Calculated properties

At the PET-MAD-S 1.6 (machine-learned potential) level, Hf3ZrSe6 in R-3 shows a formation enthalpy of -1.5 eV atom⁻¹. At the GGA-PBEsol level, the (101) surface of NdCo2As2 in I4/mmm (7.4 Å film) shows a magnetic moment of 0.7 μB per atom. According to GGA-PBEsol, Sn5TeSe5 in P-1 has a DOS within ~0.4 eV of E_F of 0.431 states/eV per atom. According to HSE, neutral hafnium on the lanthanum site in Hf2Ir2La in I4/mmm (supercell size: 25 atoms) has a DOS within ~0.4 eV of E_F of 0.684 states/eV per atom. According to HSE, ordered LaP0.2Sb0.8 in I4/mmm has a DOS within ~0.2 eV of E_F of 0.058 states/eV per atom. At the r²SCAN level, Co4Fe4PdPt3Ni4 in C2/m shows a cell volume per atom of 12 A^3/atom. At the HSE level, the (100) surface of Ga5PAs2Sb2 in I-4m2 (6.2 Å film) shows a surface energy of 0.6 J m⁻². According to MS0, neutral interstitial oxygen in Al4GaIn3Sb8 in Pm (relative to the pure elements, supercell of 32 atoms) (remark: doubtful: it includes the strain energy of another functional's geometry) has an E_form of -2.3 eV. At the SCAN+rVV10 level, a free-standing 2D crystal of GaInS2Se in Cmc21 (number of layers: 1) shows a calculated E_g (direct) of 2.546 eV. At the r²SCAN level, a neutral sulfur vacancy (site 2 of 6) in Cd7HgS6Te2 in P3m1 (supercell size: 48 atoms) shows a mean radial shift ⟨Δr⟩ of the defect's first neighbours (negative if inward) of -0.371 angstrom and a maximum change in position of a host atom of 0.939 angstrom. According to r²SCAN, a substitutional antimony impurity at the tellurium site (next to 3 Cd and 1 Zn) in Cd5Te6Zn in I222 (substitution level 1/12) has a calculated maximum gap around the Fermi energy of 0.633 eV and a calculated occupied-unoccupied gap of 0.000 eV. At the r²SCAN level, a substitutional cadmium impurity at the zinc site in CaRhZn in C2/m (substitution level 1/12) shows a substitution energy of 0.4 eV. According to PET-OMat-S (machine-learned potential), GeNiZr in P4/nmm has a B_0 of 145 GPa. According to DFT-LDA, the (110) surface of AuCu4 in I4/mmm (7.7 Å film) has a calculated bandgap energy of 0.0 eV. According to r²SCAN, the (11-20) surface plane of Al3NiPt in P3m1 (t_film = 4.1 Å) has a mean nearest-neighbour (NN) spacing of 2.458 angstrom, a slab thickness between the outermost nuclei of 2.119 angstrom and a min. internuclear distance of 2.431 angstrom. According to r2SCANh, a substitutional chromium impurity at the cobalt site in CoF6Os in R-3 (substitution level 1/4) (remark: doubtful) has a calculated maximum gap around the Fermi energy of 0.407 eV.